DFT results

Task: estimate the transition-state theory on ωB97M(2)//PBE0-D3(BJ) with Lindemann falloff result for the gas-phase reaction SiH3OCH(CH3)2 → CH3C(CH3)O + SiH4 (remark: the same calculation in ωB97M-V missed its lab check on main-group rates).
Answer: log10 of the rate constant in s⁻¹ at 300 °C in 100 Pa of N₂ -13.5

Q: What does transition-state theory on rev-vdW-DF2//r2SCAN+rVV10 give for the reaction Ru(EtCp)2 → C14H17Ru* + H* (by C-H scission; Ru(EtCp)2 = bis(ethylcyclopentadienyl)ruthenium) at a full inhibitor layer of bis(dimethylamino)dimethylsilane (bound by SiMe2(NMe2)2 → SiC6H17N2* + ½ H2; 2.0 per nm²) on pristine Mo(110) (1.54 nm² cell, gas at 10 Pa) (remark: not checked against measurements; an unconfirmed saddle; assumes that the H is carried off; the inhibitors move aside, over an unknown barrier; with estimated vibrations)?
A: The log10 of the net rate per site in s⁻¹ at 150 °C, for this reaction in the absence of competing ones is -3.9, the log10 of the net rate per site in s⁻¹ at 250 °C, for this reaction in the absence of competing ones is -3.4 and the log10 of the net rate per site in s⁻¹ at 350 °C, for this reaction in the absence of competing ones is -3.1.

Task: estimate the r2SCAN-D4//ωB97X-D3(BJ) result for the gas-phase dissociative ionization e⁻ + GeI4 → GeI3⁺ + I + 2 e⁻ (remark: not checked against measurements).
Answer: reaction threshold energy from thermochemistry at 0 K 9.83 eV

Task: estimate the r2SCAN on r2SCAN+rVV10 geometries result for a C atom (in C3H9Si; bonded to 3 H and Si; one of 3 alike) of reacted SiMe3Cl (split into C3H9Si (on Si) and Cl (on Si)) on bare Pnma-NiSi(010) (shortest cell edge along b) (coverage 0.89 per nm²) (remark: the thin slab distorts; the surface is metastable, as it has a lower form; other products may be lower).
Answer: C Bader charge (ground state) -0.77 e, C Bader charge (core-hole state, incl. hole charge) -1.41 e, number of electrons gained by the adsorbate on core-hole formation from Bader analysis, which overestimates the charge transfer 0.75 and initial-state C 1s CLS range over like atoms (max − min) 0.10 eV